## SiSSe [P21/c], -1% uniaxial strain along [001]
LC-ωPBE results
theoretical E_gap: 8.8 eV

## Ti3InN [Pm-3m], under biaxial strain of +2% in the (001) plane
HSE06 hybrid DFT results
theoretical E_gap: 0.0 eV